a-InGaZnO (In:Ga:Zn = 2:1:1), O atom (bonded to 2 In, 1 Ga and 1 Zn; 2.97 Å from the defect) at an O vacancy with one H 3.4 Å away (charge -1; as H on metal; the missing O was bonded to 3 In and 1 Zn; the metals nearest to the vacant site are Ga at 1.6 Å, In at 1.7 Å, In at 2.4 Å, Zn at 3.0 Å and In at 3.6 Å)
functional: r2SCAN
remark: such values missed their lab check; a learned potential made the glass; metals trap two of the electrons, and in HSE06 such forms are almost never as stable as charge +1; the sign means little, as η is near 1
quadrupole coupling C_Q of ¹⁷O: 1.70 MHz
field-gradient asymmetry η: 0.98

non-crystalline Ga2O3, Ga atom (neighbours O at 1.90, 1.91, 1.97 and 2.05 Å; H at 1.57 Å; nearest metal Ga at 3.04 Å; 1.57 Å from the defect) at interstitial H (charge -1; as H on metal; nearest metals Ga at 1.6 Å, Ga at 2.5 Å, Ga at 3.0 Å, Ga at 3.2 Å and Ga at 3.3 Å)
functional: r2SCAN
remark: such values missed their lab check; a learned potential made the glass; usually not the lowest form at this charge; includes a lasting rearrangement of the glass
quadrupole coupling C_Q of ⁷¹Ga: -20.8 MHz
field-gradient asymmetry η: 0.20

molybdenum mononitride (Pnma), Os solute, chemical-potential range limited by precipitation of the pure elements or by vacancies forming spontaneously, without other compounds as competing phases
functional: optB86b-vdW on r2SCAN geometries
remark: not checked against measurements; the perfect host can distort, which makes this less sure; this route is in doubt
equilibrium activation energy of diffusion as an interstitial, from its most stable site (Mo-rich): 8.32 eV
equilibrium activation energy of diffusion as an interstitial, from its most stable site (N-rich): 9.40 eV

Sc–N bond cleavage in Sc(OH)F(H2O)-NHSc(OH)2(H2O) (a cluster model of ScN) by H3PO4 in aqueous solution, 3 extra explicit H2O, [etchant] = 1 M, incoming ligand coordinates to the metal first
functional: r2SCAN-D4/SMD//B3LYP-D4
remark: this method missed its lab check; includes the metal's uptake of water; the metal may hold too few waters; forms with a further bridge, which can be much lower, were left out
Gibbs energy of the reactant complex relative to the separated reactants (25 °C): -122.6 kJ/mol
Gibbs energy of the first transition state relative to the separated reactants (Sc-O forms, 25 °C): -107.5 kJ/mol
Gibbs energy of the intermediate relative to the separated reactants (with the bond whole and a new group other than water on the metal, 25 °C): -152.9 kJ/mol
Gibbs energy of the second transition state relative to the separated reactants (Sc-N breaks and H transfer, 25 °C): -111.0 kJ/mol
Gibbs energy of the product complex relative to the separated reactants (25 °C): -221.2 kJ/mol

bare Re(0001), reaction SiH4 → SiH3* + H* (dissociative adsorption), 1.05 nm² cell
functional: RPBE//r2SCAN+rVV10
remark: r2SCAN+rVV10 missed its lab check on barriers
activation barrier (from the adsorbed state): 0.06 eV
transition-state energy (relative to the separated reactants): -1.88 eV
reverse barrier: 0.26 eV

gaseous c-C4H2F6, name: 1,1,2,2,3,3-hexafluorocyclobutane
functional: G0W0@ωB97X-D3(BJ)//ωB97X-D3(BJ)
binding energy of occupied level 7 (counted from the highest, with levels of like energy grouped): 16.8 eV
binding energy of occupied level 8 (counted from the highest, with levels of like energy grouped): 16.9 eV
binding energy of occupied level 9 (counted from the highest, with levels of like energy grouped): 17.2 eV
binding energy of occupied level 10 (counted from the highest, with levels of like energy grouped): 18.1 eV
binding energy of occupied level 11 (counted from the highest, with levels of like energy grouped): 18.9 eV
binding energy of occupied level 12 (counted from the highest, with levels of like energy grouped): 19.5 eV

As-vacancy defect near the interface of pseudomorphically strained In0.5Ga0.5P on GaAs(001), d = 7.7 Å from interface 1 into GaAs, NN: 4 Ga
functional: HISS
remark: one site in one model; shallow levels aren't counted; the defect moves or rebonds away from this site
stable charge with the Fermi level at the VBM of GaAs: 3 e
stable charge with the Fermi level at the CBM of GaAs: -3 e

surface decomposition of AlH2* to AlH* + H* on the Al termination of NiAl(100)
functional: harmonic transition-state theory on optB88-vdW//rev-vdW-DF2
remark: the same calculation in rev-vdW-DF2 missed its lab check on barriers
log10 of the forward rate constant in s⁻¹ (200 °C): 9.7
log10 of the forward rate constant in s⁻¹ (300 °C): 10.2
log10 of the forward rate constant in s⁻¹ (400 °C): 10.6
log10 of the backward rate constant in s⁻¹ (300 °C, per site at unit coverages): 7.2

sapphire (aluminium oxide), nitrogen interstitial, M_tot = 1 μ_B at q = +2, M_tot = 2 μ_B at q = +1
functional: HISS
remark: the same atoms are lower as another defect; a lower electronic state was found; one vibration describes it poorly; the carrier changes its orbital on the way; such barriers missed their lab check, and real ones can be far lower
classical capture barrier from the configuration-coordinate curves (hole capture at charge +1): 0.02 eV

gallium(III) arsenide, nitrogen interstitial, charge +1, Cs symmetry, local vibrational mode: the 2nd highest of 3
functional: HSE06 at r2SCAN's lattice
remark: the structure may be metastable in r2SCAN
harmonic wavenumber (64-site cell, one k-point): 703 cm-1

SiO2-on-Si3N4 structure, Si atom (bonded to 1 O at 1.65 Å and 3 N at 1.72 to 1.76 Å; 3.0 Å from the defect's centre; 1.8 Å into the amorphous Si3N4 from the interface) at an N dangling bond (backed by two Si) with Se in place of the N (charge 0; 4.2 Å into the amorphous Si3N4 from the interface) in a stack
functional: r2SCAN ΔSCF on HSE06 geometries
remark: atoms' shifts narrowly missed their lab check; one small model of the interface; the frozen core made Si's shifts 12% too large in test molecules
core-level Si 2p binding-energy shift (relative to the mean line inside the amorphous Si3N4 without the defect): 0.38 eV

HfZrO4 (Pc), Mg on Hf's site next to W on Hf's site, polar orthorhombic phase, Hf and Zr in alternate (001) planes, charge +1, spin 1/2, about C1 symmetry, nucleus: O with 2 Zr at 2.06 to 2.18 Å, 1 Hf at 2.07 Å and 1 Mg at 2.38 Å, 2.81 Å from the atom with the most spin
functional: HSE06
isotropic ¹⁷O hyperfine coupling a: -5.80 MHz
axial ¹⁷O hyperfine coupling b (A∥ = a + 2b): -4.09 MHz
quadrupole coupling eQVzz/h of ¹⁷O: -1.21 MHz
field-gradient asymmetry η: 0.55
net spin on the atom (in its Voronoi cell): 0.021 electrons
net s spin on the atom (in its PAW sphere): 0.001 electrons